Relaxed structures from a DFT study of Ni on Al's site in InAl3As4 (P-43m)

They can include metastable forms and reference structures, such as a clean host or a free molecule. Learned potentials proposed many of the starting structures, and made any amorphous part.

A periodic cell (Al17As24In6Ni, charge -1, atomic moments summing to 1.6 μB), relaxed in r2SCAN with forces of up to 0.18 eV/Å left:
48
Lattice="-5.7807 -5.7807 5.7807 -5.7807 5.7807 5.7807 -5.7807 0 -11.5614" pbc="T T T"
As -7.297 -1.479 -10.039
Al -8.68 0.031 -8.63
As -10.059 -1.508 -7.271
As -7.314 1.592 -7.307
Al -8.634 -2.904 -5.79
In -5.801 0.055 -5.844
Al -8.708 2.877 -5.77
In -11.54 -5.729 -5.724
In -11.596 -0.063 -5.72
As -10.018 -4.207 -4.256
As -7.258 -1.477 -4.302
As -10.079 1.489 -4.262
As -13.019 -1.58 -4.165
Ni -11.563 -3.01 -2.909
Al -14.442 -0.026 -2.894
Al -8.695 -0.035 -2.884
Al -2.89 0.016 -2.888
Al -11.564 2.896 -2.89
As -10.122 -1.594 -1.613
As -7.267 -4.273 -1.508
As -4.273 -1.503 -1.508
As -13.048 1.49 -1.517
As -7.295 1.5 -1.52
As -10.045 4.296 -1.522
Al -8.696 -2.866 -0.051
In -11.526 -0.061 -0.063
In -5.791 0.004 -0.003
Al -8.677 2.897 -0.011
As -10.05 -4.27 1.483
As -13.06 -1.509 1.489
As -7.3 -1.508 1.493
As -10.061 1.49 1.481
As -4.298 1.507 1.513
As -7.29 4.281 1.508
Al -11.558 -2.892 2.879
Al -5.791 -2.887 2.903
Al -14.436 0.022 2.855
Al -8.673 0.007 2.89
Al -11.556 2.895 2.868
Al -5.794 2.894 2.914
As -7.295 -4.266 4.302
As -10.045 -1.513 4.285
As -7.286 1.488 4.304
As -4.305 4.297 4.3
Al -8.654 -2.865 5.835
In -11.551 0.003 5.781
Al -8.668 2.899 5.795
As -10.055 1.507 7.3

A periodic cell (Al17As24In6Ni, charge +1), relaxed in r2SCAN:
48
Lattice="-5.7807 -5.7807 5.7807 -5.7807 5.7807 5.7807 -5.7807 0 -11.5614" pbc="T T T"
As -7.321 -1.463 -10.007
As -7.36 1.683 -7.374
As -10.067 -1.496 -7.252
As -10.146 4.351 -7.191
In -5.741 0.129 -5.896
Al -8.607 -2.849 -5.791
In -11.621 -5.652 -5.651
In -11.593 -0.101 -5.672
Al -8.75 2.936 -5.748
As -7.22 -1.428 -4.351
As -10.096 1.497 -4.265
As -9.995 -4.107 -4.159
As -13.096 -1.633 -4.082
Al -8.651 -0.002 -2.952
Ni -11.574 -2.972 -2.896
Al -2.897 0.013 -2.88
Al -11.571 2.917 -2.88
Al -5.785 2.89 -2.888
Al -14.498 0.003 -2.808
As -10.057 -1.648 -1.677
As -7.213 -4.261 -1.514
As -4.271 -1.506 -1.507
As -13.048 1.5 -1.496
As -7.312 1.5 -1.523
As -10.037 4.315 -1.534
In -11.547 -0.101 -0.095
Al -8.633 -2.919 -0.034
In -5.807 -0.003 -0.015
Al -8.675 2.902 -0.01
As -10.051 1.454 1.448
As -10.044 -4.243 1.492
As -13.069 -1.496 1.492
As -7.303 -1.503 1.494
As -4.367 1.518 1.536
As -7.303 4.279 1.526
Al -11.527 2.906 2.832
Al -5.797 -2.883 2.905
Al -14.391 0.038 2.906
Al -8.682 -0.012 2.9
Al -2.959 0.045 2.896
Al -5.838 2.904 2.97
As -7.316 -4.235 4.31
As -10.059 -1.51 4.302
As -7.313 1.452 4.356
Al -8.73 -2.915 5.838
In -11.547 -0.002 5.81
Al -8.685 2.903 5.813
As -10.053 1.505 7.325

A periodic cell (Al17As24In6Ni, charge +1, atomic moments summing to 1.4 μB), relaxed in r2SCAN with forces of up to 0.11 eV/Å left:
48
Lattice="-5.7807 -5.7807 5.7807 -5.7807 5.7807 5.7807 -5.7807 0 -11.5614" pbc="T T T"
As -7.288 -1.479 -10.038
As -10.031 -1.487 -7.296
As -7.275 1.65 -7.342
As -10.097 4.299 -7.239
Al -8.638 -2.869 -5.809
In -5.749 0.071 -5.834
Al -8.707 2.918 -5.752
In -11.592 -5.71 -5.737
In -11.564 -0.073 -5.746
As -7.251 -1.479 -4.325
As -10.079 1.477 -4.273
As -10.079 -4.133 -4.214
As -13.055 -1.642 -4.201
Ni -11.564 -2.891 -2.888
Al -14.451 -0.038 -2.85
Al -8.674 -0.037 -2.929
Al -2.892 -0.009 -2.891
Al -11.564 2.897 -2.89
Al -5.807 2.887 -2.886
As -10.074 -1.643 -1.575
As -7.247 -4.26 -1.498
As -4.266 -1.52 -1.507
As -13.049 1.48 -1.506
As -7.317 1.478 -1.518
As -10.054 4.298 -1.525
Al -8.641 -2.916 0.019
In -11.557 -0.07 -0.038
In -5.791 -0.015 -0.019
Al -8.674 2.892 -0.015
As -10.056 -4.261 1.518
As -13.094 -1.482 1.517
As -7.279 -1.507 1.507
As -10.047 1.467 1.466
As -4.319 1.519 1.499
As -7.294 4.265 1.507
Al -5.759 -2.893 2.884
Al -8.673 -0.013 2.891
Al -14.452 0.058 2.916
Al -2.892 0.058 2.863
Al -11.538 2.887 2.855
Al -5.809 2.885 2.926
As -7.29 -4.26 4.264
As -10.064 -1.513 4.271
As -7.298 1.464 4.319
Al -8.704 -2.917 5.764
In -11.55 -0.013 5.794
Al -8.67 2.89 5.8
As -10.029 1.478 7.302

A periodic cell (Al17As24In6Ni, charge +1, atomic moments summing to 2.7 μB), relaxed in r2SCAN with forces of up to 0.10 eV/Å left:
48
Lattice="-5.7807 -5.7807 5.7807 -5.7807 5.7807 5.7807 -5.7807 0 -11.5614" pbc="T T T"
In -5.784 0.01 -11.538
As -7.285 -1.505 -10.051
Al -8.659 -0.005 -8.668
As -7.248 1.584 -7.353
Al -8.684 -2.886 -5.771
In -5.773 0.01 -5.807
Al -8.663 2.894 -5.787
In -11.566 -0.035 -5.747
As -7.279 -1.484 -4.29
As -10.056 1.51 -4.283
As -10.106 -4.192 -4.202
As -13.023 -1.563 -4.205
Ni -11.566 -2.896 -2.886
Al -14.44 -0.015 -2.884
Al -8.686 -0.014 -2.899
Al -2.889 -0.005 -2.891
Al -11.564 2.885 -2.889
Al -5.788 2.89 -2.883
As -10.101 -1.565 -1.576
As -7.287 -4.268 -1.514
As -4.266 -1.508 -1.505
As -13.076 1.512 -1.496
As -7.295 1.498 -1.505
As -10.057 4.273 -1.512
Al -8.685 -2.883 -0.024
In -11.559 -0.034 -0.038
In -5.785 -0.009 -0.003
Al -8.677 2.887 -0.005
As -10.059 -4.259 1.501
As -13.067 -1.492 1.504
As -7.292 -1.508 1.493
As -10.055 1.486 1.489
As -4.275 1.512 1.519
As -7.292 4.276 1.501
Al -5.778 -2.89 2.881
Al -14.468 0.001 2.889
Al -8.673 -0.019 2.891
Al -11.553 2.885 2.877
Al -5.799 2.885 2.904
As -7.286 -4.258 4.28
As -10.05 -1.515 4.285
As -4.279 -1.497 4.277
As -7.295 1.485 4.293
Al -8.658 -2.882 5.808
In -11.555 -0.008 5.776
Al -8.668 2.887 5.79
As -10.049 1.498 7.288
As -10.066 -1.489 10.067

A periodic cell (Al17As24In6Ni, charge +3), relaxed in r2SCAN:
48
Lattice="-5.7807 -5.7807 5.7807 -5.7807 5.7807 5.7807 -5.7807 0 -11.5614" pbc="T T T"
As -7.29 1.643 -7.416
As -10.061 -1.507 -7.277
In -5.717 0.072 -5.853
Al -8.642 -2.839 -5.79
Al -8.703 2.94 -5.77
In -11.556 -0.054 -5.741
As -7.25 -1.456 -4.327
As -10.072 1.495 -4.283
As -10.07 -4.13 -4.131
As -13.066 -1.649 -4.127
Al -8.639 0.015 -2.952
Ni -11.568 -2.888 -2.883
Al -2.892 -0.009 -2.892
Al -11.564 2.902 -2.89
Al -5.783 2.885 -2.884
Al -14.483 0.01 -2.827
As -10.056 -1.656 -1.654
As -7.236 -4.264 -1.517
As -15.877 -1.458 -1.451
As -4.264 -1.519 -1.522
As -13.06 1.501 -1.496
As -7.3 1.502 -1.513
As -10.041 4.278 -1.52
Al -8.623 -2.943 0.012
In -11.57 -0.053 -0.047
In -5.79 -0.033 -0.035
Al -8.662 2.885 0.006
As -10.053 -4.258 1.508
As -13.067 -1.502 1.499
As -7.287 -1.505 1.495
As -1.523 -1.498 1.521
As -10.035 1.453 1.462
As -4.33 1.521 1.517
As -7.294 4.268 1.52
Al -2.927 0.003 2.845
Al -11.536 2.888 2.83
Al -5.78 -2.897 2.88
Al -14.418 0.001 2.937
Al -8.67 -0.023 2.89
Al -5.814 2.893 2.95
As -7.295 -4.254 4.273
As -10.054 -1.508 4.277
As -7.306 1.454 4.32
In -5.848 -5.708 5.845
Al -8.719 -2.937 5.771
In -11.546 -0.032 5.809
Al -8.68 2.881 5.778
As -10.044 1.498 7.294

A periodic cell (Al17As24In6Ni, charge -3), relaxed in r2SCAN:
48
Lattice="-5.7807 -5.7807 5.7807 -5.7807 5.7807 5.7807 -5.7807 0 -11.5614" pbc="T T T"
As -7.267 -1.493 -10.041
Al -8.624 0.018 -8.578
As -7.19 1.594 -7.388
As -10.027 4.253 -7.289
As -10.043 -1.527 -7.247
In -5.877 0.022 -5.825
Al -8.621 2.796 -5.826
Al -8.704 -2.983 -5.714
In -11.615 -0.079 -5.702
As -7.297 -1.523 -4.253
As -10.05 1.478 -4.269
As -10.133 -4.19 -4.155
As -12.974 -1.628 -4.159
Ni -11.55 -2.907 -2.885
Al -5.797 -2.893 -2.878
Al -14.384 -0.057 -2.937
Al -2.884 0.017 -2.879
Al -11.555 2.856 -2.88
Al -8.721 -0.056 -2.823
As -10.126 -1.629 -1.601
As -7.298 -4.285 -1.496
As -4.275 -1.501 -1.491
As -13.057 1.477 -1.489
As -7.281 1.51 -1.496
As -10.059 4.284 -1.499
In -11.487 -0.079 -0.061
Al -8.716 -2.84 -0.03
In -5.778 0.015 0.028
Al -8.677 2.904 0.004
In -17.229 0.02 0.06
As -10.062 -4.296 1.491
As -13.062 -1.523 1.483
As -7.284 -1.507 1.529
As -10.067 1.511 1.513
As -4.247 1.496 1.519
As -7.271 4.282 1.514
Al -14.483 0.016 2.82
Al -11.558 -2.887 2.872
Al -5.772 -2.889 2.931
Al -8.663 0.029 2.904
Al -5.751 2.886 2.9
As -7.266 -4.298 4.313
As -10.041 -1.511 4.274
As -7.26 1.513 4.293
Al -8.608 -2.839 5.834
In -11.548 0.013 5.773
Al -8.65 2.904 5.802
As -10.048 1.508 7.301

A periodic cell (Al17As24In6Ni, charge -2, atomic moments summing to 0.9 μB), relaxed in r2SCAN with forces of up to 0.15 eV/Å left:
48
Lattice="-5.7807 -5.7807 5.7807 -5.7807 5.7807 5.7807 -5.7807 0 -11.5614" pbc="T T T"
As -7.27 -1.466 -10.042
Al -8.639 0.061 -8.617
As -10.023 -1.501 -7.273
As -7.242 1.619 -7.337
As -10.062 4.271 -7.27
Al -8.665 -2.952 -5.767
In -5.843 0.058 -5.824
Al -8.673 2.831 -5.786
In -11.492 -5.723 -5.737
In -11.599 -0.08 -5.728
As -7.277 -1.504 -4.287
As -10.072 1.471 -4.257
As -10.098 -4.165 -4.218
As -13.027 -1.616 -4.223
Ni -11.56 -2.889 -2.888
Al -5.786 -2.882 -2.893
Al -14.41 -0.064 -2.921
Al -2.89 0.016 -2.886
Al -11.56 2.881 -2.886
Al -5.805 2.899 -2.911
Al -8.711 -0.066 -2.849
As -7.285 -4.262 -1.49
As -10.094 -1.62 -1.549
As -4.271 -1.5 -1.494
As -13.046 1.471 -1.514
As -7.302 1.502 -1.508
As -10.065 4.311 -1.512
Al -8.682 -2.844 0.005
In -11.513 -0.077 -0.047
In -5.787 0.015 0.01
Al -8.687 2.91 -0.012
As -10.06 -4.275 1.502
As -13.094 -1.496 1.497
As -7.27 -1.497 1.535
As -10.067 1.508 1.493
As -4.273 1.517 1.498
As -7.286 4.283 1.504
Al -14.48 0.061 2.844
Al -5.757 -2.883 2.919
Al -8.669 0.028 2.896
Al -5.776 2.893 2.902
As -7.282 -4.275 4.288
As -10.068 -1.5 4.254
As -7.274 1.506 4.302
Al -8.657 -2.843 5.786
In -11.551 0.014 5.776
Al -8.652 2.911 5.807
As -10.039 1.502 7.299

A periodic cell (Al17As24In6Ni, atomic moments summing to 0.8 μB), relaxed in r2SCAN with forces of up to 0.16 eV/Å left:
48
Lattice="-5.7807 -5.7807 5.7807 -5.7807 5.7807 5.7807 -5.7807 0 -11.5614" pbc="T T T"
As -7.286 -1.452 -10.025
As -10.029 -1.485 -7.286
As -7.34 1.683 -7.296
As -10.109 4.312 -7.223
In -5.768 0.109 -5.853
Al -8.593 -2.876 -5.835
In -11.567 -5.673 -5.71
In -11.584 -0.103 -5.711
Al -8.746 2.915 -5.717
As -10.002 -4.107 -4.256
As -7.235 -1.464 -4.335
As -13.03 -1.665 -4.164
As -10.094 1.469 -4.25
Ni -11.562 -3.038 -2.89
Al -14.432 -0.062 -2.857
Al -8.69 -0.064 -2.912
Al -2.888 0.005 -2.886
Al -11.56 2.908 -2.887
Al -5.801 2.89 -2.889
As -10.096 -1.671 -1.605
As -7.237 -4.254 -1.495
As -4.262 -1.509 -1.499
As -13.023 1.471 -1.522
As -7.321 1.481 -1.526
As -10.048 4.325 -1.529
In -11.528 -0.1 -0.065
Al -8.651 -2.891 -0.005
In -5.796 0 -0.013
Al -8.68 2.9 -0.019
As -10.046 -4.254 1.509
As -13.085 -1.479 1.515
As -7.278 -1.505 1.507
As -10.054 1.47 1.463
As -4.324 1.524 1.505
As -7.294 4.274 1.509
Al -5.758 -2.889 2.895
Al -8.67 -0.001 2.894
Al -14.433 0.077 2.89
Al -2.903 0.078 2.898
Al -11.533 2.9 2.855
Al -5.811 2.894 2.936
As -7.293 -4.251 4.281
As -10.059 -1.509 4.281
As -7.289 1.465 4.332
Al -8.689 -2.893 5.797
In -11.541 0.001 5.797
Al -8.658 2.902 5.812
As -10.018 1.481 7.315

A periodic cell (Al17As24In6Ni, atomic moments summing to 2.1 μB), relaxed in r2SCAN:
48
Lattice="-5.7807 -5.7807 5.7807 -5.7807 5.7807 5.7807 -5.7807 0 -11.5614" pbc="T T T"
Al -8.665 0.018 -8.669
As -7.249 1.565 -7.342
As -10.068 4.288 -7.267
In -11.564 -5.755 -5.75
Al -8.685 -2.887 -5.767
In -11.57 -0.033 -5.754
In -5.778 0.025 -5.815
Al -8.662 2.893 -5.791
As -7.276 -1.489 -4.295
As -10.059 1.504 -4.285
As -10.105 -4.211 -4.212
As -13.027 -1.566 -4.206
Ni -11.566 -2.891 -2.885
Al -14.441 -0.012 -2.876
Al -8.683 -0.01 -2.905
Al -2.89 0.004 -2.89
Al -11.565 2.892 -2.89
Al -5.785 2.889 -2.89
As -10.095 -1.568 -1.574
As -7.272 -4.278 -1.507
As -4.275 -1.508 -1.512
As -13.071 1.508 -1.494
As -7.296 1.495 -1.51
As -10.051 4.277 -1.51
Al -8.679 -2.896 -0.019
In -11.555 -0.031 -0.034
In -5.786 -0.006 -0.006
Al -8.669 2.889 -0.002
As -10.058 -4.273 1.5
As -13.07 -1.496 1.504
As -7.295 -1.508 1.496
As -1.512 -1.5 1.51
As -10.056 1.488 1.487
As -4.293 1.504 1.509
As -7.286 4.276 1.509
Al -5.782 -2.894 2.888
Al -14.463 0.019 2.889
Al -8.672 -0.003 2.89
Al -11.56 2.888 2.872
Al -5.789 2.889 2.91
As -7.287 -4.271 4.284
As -10.048 -1.512 4.281
As -4.276 -1.502 4.276
As -7.29 1.488 4.295
Al -8.665 -2.894 5.803
In -11.554 -0.007 5.782
Al -8.675 2.89 5.784
As -10.048 1.495 7.291

A periodic cell (Al17As24In6Ni, charge +2, atomic moments summing to 0.7 μB), relaxed in r2SCAN:
48
Lattice="-5.7807 -5.7807 5.7807 -5.7807 5.7807 5.7807 -5.7807 0 -11.5614" pbc="T T T"
As -7.316 -1.479 -10.018
As -7.317 1.663 -7.391
As -10.066 -1.495 -7.263
As -10.123 4.34 -7.209
In -5.725 0.099 -5.866
Al -8.635 -2.837 -5.783
Al -8.724 2.944 -5.758
In -11.634 -5.682 -5.683
In -11.574 -0.07 -5.707
As -7.239 -1.438 -4.334
As -10.086 1.502 -4.274
As -10.052 -4.116 -4.139
As -13.089 -1.628 -4.109
Al -8.646 0.018 -2.952
Ni -11.574 -2.896 -2.879
Al -2.898 0.005 -2.88
Al -11.572 2.913 -2.88
Al -5.79 2.893 -2.879
Al -14.496 0.017 -2.81
As -10.053 -1.636 -1.65
As -7.227 -4.262 -1.509
As -4.272 -1.509 -1.51
As -13.06 1.507 -1.486
As -7.31 1.503 -1.513
As -10.043 4.298 -1.524
In -11.567 -0.069 -0.063
Al -8.627 -2.929 -0.004
In -5.802 -0.013 -0.019
Al -8.671 2.897 0.001
As -10.052 -4.243 1.507
As -13.075 -1.491 1.503
As -7.299 -1.5 1.5
As -10.046 1.46 1.461
As -4.354 1.52 1.531
As -7.303 4.277 1.527
Al -11.536 2.901 2.839
Al -5.792 -2.886 2.896
Al -14.413 0.028 2.93
Al -8.681 -0.015 2.9
Al -2.944 0.03 2.871
Al -5.83 2.902 2.962
As -7.311 -4.237 4.297
As -10.061 -1.505 4.294
As -7.315 1.459 4.341
Al -8.734 -2.924 5.808
In -11.551 -0.012 5.814
Al -8.688 2.897 5.801
As -10.052 1.506 7.315

A periodic cell (Al35As48In12Ni, charge -1, atomic moments summing to 1.6 μB), relaxed in r2SCAN with forces of up to 0.11 eV/Å left:
96
Lattice="5.7807 11.5614 5.7807 5.7807 5.7807 -11.5614 -5.7807 11.5614 -5.7807" pbc="T T T"
In 0.044 17.402 -17.286
Al 2.888 11.558 -14.435
Al -0.001 14.471 -14.445
Al 2.858 23.072 -14.43
As 1.497 15.862 -13.061
As 4.252 24.625 -13.072
As 4.273 13.059 -13.048
In 0.002 11.582 -11.561
Al 2.883 14.462 -11.566
In -0.049 17.416 -11.618
Al 2.857 20.254 -11.6
In 5.771 23.142 -11.552
Al 2.907 8.7 -11.513
In 5.741 11.516 -11.498
As 1.514 13.079 -10.052
As 4.283 15.84 -10.061
As -1.496 15.858 -10.071
As 1.504 18.851 -10.066
As 4.268 21.612 -10.069
As 4.295 10 -9.958
As 7.288 13.055 -10.046
As 7.296 18.85 -10.036
As 7.289 24.635 -10.04
Ni 5.79 8.571 -8.733
Al -0.001 8.673 -8.664
Al 2.893 11.54 -8.682
Al 5.782 14.444 -8.668
Al 0.005 14.463 -8.689
Al 2.884 17.34 -8.683
Al 5.778 20.242 -8.667
Al 2.892 23.121 -8.678
Al 2.901 5.808 -8.635
Al 8.682 17.342 -8.647
As 7.215 9.97 -7.369
As 4.256 7.392 -7.334
As 1.489 10.064 -7.275
As -1.499 13.077 -7.312
As 4.268 13.066 -7.292
As 1.504 15.842 -7.286
As 7.282 15.838 -7.275
As 4.264 18.853 -7.296
As 10.053 18.858 -7.261
As 1.501 21.624 -7.284
As 7.283 21.616 -7.27
As 4.264 24.64 -7.291
Al 2.888 2.896 -5.77
In 0 5.787 -5.772
Al -2.89 8.672 -5.771
Al 2.877 8.66 -5.777
In 5.81 11.52 -5.835
In -0.012 11.571 -5.78
Al -2.869 14.43 -5.776
Al 2.893 14.444 -5.785
Al 8.678 14.46 -5.763
In 0.002 17.355 -5.78
In 5.779 17.356 -5.778
Al 2.89 20.235 -5.779
As 1.511 7.276 -4.251
As -1.484 10.035 -4.269
As 4.277 10.063 -4.287
As 1.508 13.07 -4.269
As 7.28 13.057 -4.284
As -1.491 15.841 -4.28
As 4.276 15.835 -4.28
As 10.062 15.866 -4.269
As 7.282 18.85 -4.264
As 1.51 18.856 -4.263
As 4.28 21.622 -4.282
As -4.201 13.102 -4.235
Al 0 2.891 -2.868
Al 2.885 5.761 -2.874
Al 0.005 8.648 -2.874
Al 5.78 8.674 -2.902
Al 2.89 11.547 -2.893
Al -2.871 11.554 -2.909
Al 5.783 14.446 -2.893
Al 0.004 14.455 -2.885
Al 2.891 17.334 -2.887
Al -0.003 20.234 -2.872
Al 2.892 23.114 -2.885
As 1.499 4.273 -1.475
As 4.27 7.295 -1.513
As 1.503 10.051 -1.494
As -1.505 13.072 -1.509
As 4.262 13.072 -1.512
As 1.502 15.846 -1.489
As 7.28 15.836 -1.5
As 4.265 18.849 -1.506
As 1.497 21.628 -1.486
Al 2.886 8.661 0.012
In 0.004 11.578 0.002
In 5.777 11.571 0.003
Al 2.891 14.454 0.011
As 4.278 10.058 1.51
As 7.286 13.069 1.518
As 4.276 15.839 1.514

A periodic cell (Al35As48In12Ni, charge +1, atomic moments summing to 1.5 μB), relaxed in r2SCAN:
96
Lattice="5.7807 11.5614 5.7807 5.7807 5.7807 -11.5614 -5.7807 11.5614 -5.7807" pbc="T T T"
As 1.48 18.9 -15.765
Al 0.009 14.462 -14.452
Al 2.893 17.353 -14.433
As 1.508 15.837 -13.054
In 0.004 11.577 -11.567
Al 2.901 14.457 -11.553
In -0.003 17.386 -11.59
Al 2.891 20.236 -11.578
In 5.783 5.825 -11.534
Al 2.909 8.679 -11.536
In 5.775 11.56 -11.526
As -1.505 15.85 -10.068
As 4.292 15.839 -10.057
As 1.512 18.85 -10.059
As 4.285 21.614 -10.064
As 4.347 9.977 -9.97
As 1.511 13.069 -10.047
Ni 5.792 8.647 -8.662
Al -0.005 8.677 -8.674
Al -2.89 11.573 -8.667
Al 2.914 11.563 -8.674
Al 0.005 14.474 -8.665
Al 5.793 14.456 -8.669
Al 2.903 17.344 -8.676
Al 0.02 20.237 -8.667
Al 5.793 20.234 -8.668
Al 2.906 23.117 -8.674
As 4.313 7.329 -7.364
As 7.252 9.981 -7.371
As 1.511 10.063 -7.302
As -1.52 13.083 -7.269
As 4.285 13.074 -7.289
As 1.519 15.84 -7.28
As 7.292 15.841 -7.282
As 4.272 18.86 -7.292
As 1.515 21.624 -7.281
As 7.298 21.62 -7.272
As 4.278 24.641 -7.297
Al 2.895 2.894 -5.788
In -0.001 5.789 -5.79
Al -2.89 8.676 -5.772
Al 2.916 8.7 -5.804
In 5.799 11.549 -5.819
In 0.008 11.58 -5.782
Al -2.899 14.496 -5.757
Al 2.902 14.456 -5.772
Al 8.676 14.453 -5.784
In 0.016 17.36 -5.777
In 5.783 17.356 -5.791
Al 2.897 20.242 -5.774
As 1.526 7.291 -4.301
As -1.499 10.067 -4.282
As 4.305 10.055 -4.286
As 1.524 13.065 -4.273
As 7.301 13.05 -4.289
As -1.484 15.843 -4.264
As 4.293 15.842 -4.281
As 10.067 15.838 -4.286
As 1.52 18.856 -4.262
As 7.288 18.855 -4.274
As 4.281 21.634 -4.275
Al 0.006 2.901 -2.893
Al -2.884 5.779 -2.884
Al 2.898 5.796 -2.891
Al 0.017 8.681 -2.894
Al 2.907 11.556 -2.894
Al 5.789 14.445 -2.903
Al 0.021 14.453 -2.884
Al 2.898 17.337 -2.886
Al 8.677 17.346 -2.907
Al 0.003 20.242 -2.882
As 1.495 4.291 -1.497
As -1.496 7.285 -1.5
As 4.285 7.292 -1.508
As 1.518 10.056 -1.502
As -1.492 13.072 -1.508
As 4.28 13.071 -1.512
As 1.516 15.839 -1.498
As 7.292 15.84 -1.513
As -1.504 18.848 -1.506
As 4.27 18.858 -1.51
As 1.507 21.636 -1.486
Al 2.907 8.677 0.001
In 0.016 11.571 0.005
In 5.787 11.569 -0.002
Al 2.903 14.454 0.003
In 0.008 17.352 0.004
As 1.516 7.293 1.506
As 4.285 10.063 1.511
As 1.523 13.072 1.512
As 7.29 13.075 1.507
As 4.284 15.845 1.503
As 1.515 18.852 1.515
Al 2.89 5.782 2.889
Al 2.899 11.563 2.9
As 4.282 13.083 4.277

A periodic cell (Al35As48In12Ni, charge -2, atomic moments summing to 0.9 μB), relaxed in r2SCAN:
96
Lattice="5.7807 11.5614 5.7807 5.7807 5.7807 -11.5614 -5.7807 11.5614 -5.7807" pbc="T T T"
In 0.059 17.42 -17.278
As 1.496 18.952 -15.764
Al 0.002 14.469 -14.451
Al 2.86 23.047 -14.413
As 4.264 13.069 -13.071
As 1.495 15.862 -13.066
As 4.268 18.841 -13.069
As 4.259 24.619 -13.078
In 0.013 11.567 -11.572
Al 2.874 14.453 -11.578
In -0.067 17.4 -11.612
Al 2.867 20.257 -11.583
In 5.769 23.128 -11.556
Al 2.914 8.711 -11.534
In 5.711 11.5 -11.523
Al -2.891 14.447 -11.548
As 7.285 13.021 -10.053
As 1.525 13.056 -10.054
As -1.494 15.829 -10.056
As 4.283 15.815 -10.061
As 1.511 18.831 -10.065
As 4.28 21.602 -10.056
As 4.323 9.954 -10.004
As 7.292 18.83 -10.045
Ni 5.77 8.647 -8.671
Al 0.014 8.657 -8.672
Al 2.924 11.485 -8.724
Al 0.006 14.431 -8.687
Al 5.784 14.411 -8.672
Al 2.884 17.32 -8.684
Al 8.683 17.322 -8.656
Al 0.003 20.214 -8.685
Al 5.782 20.23 -8.672
Al 2.898 23.114 -8.676
Al 8.667 23.117 -8.667
Al 2.922 5.813 -8.616
As 7.256 9.928 -7.363
As 4.294 7.369 -7.339
As 1.512 10.036 -7.282
As 4.275 13.022 -7.299
As -1.498 13.057 -7.308
As 1.511 15.813 -7.286
As 7.283 15.816 -7.282
As 4.273 18.83 -7.299
As 10.047 18.843 -7.277
As 1.506 21.609 -7.287
As 7.282 21.604 -7.294
As 4.269 24.635 -7.29
In 0.01 5.774 -5.773
Al 2.9 8.606 -5.793
Al -2.885 8.668 -5.785
In -0.001 11.543 -5.796
In 5.843 11.477 -5.847
Al -2.898 14.398 -5.765
Al 2.903 14.41 -5.791
Al 8.689 14.452 -5.761
In 0.001 17.327 -5.782
In 5.795 17.341 -5.773
Al 2.895 20.215 -5.786
As 4.283 10.038 -4.295
As -1.505 10.05 -4.276
As 1.509 13.046 -4.27
As 7.284 13.046 -4.287
As -1.494 15.823 -4.284
As 4.281 15.813 -4.284
As 10.065 15.863 -4.273
As 1.51 18.839 -4.269
As 7.3 18.84 -4.273
As 4.288 21.604 -4.293
As 1.504 7.27 -4.245
Al 0 2.876 -2.876
Al 2.877 5.739 -2.879
Al -0.014 8.653 -2.889
Al 2.896 11.521 -2.901
Al -2.923 11.593 -2.936
Al -0.004 14.435 -2.89
Al 5.791 14.429 -2.892
Al 2.893 17.316 -2.893
Al 0.004 20.224 -2.873
Al 2.902 23.096 -2.89
As 1.496 4.257 -1.482
As 4.271 7.271 -1.517
As 1.501 10.033 -1.498
As 4.262 13.053 -1.516
As 1.499 15.829 -1.495
As 7.284 15.821 -1.505
As 4.272 18.832 -1.514
As 1.495 21.624 -1.491
Al 2.879 8.631 0.009
In -0.007 11.558 -0.007
In 5.777 11.553 0
Al 2.889 14.437 0.007
As 4.276 10.034 1.502
As 7.288 13.047 1.514
As 4.274 15.827 1.506
As 1.508 18.85 1.505
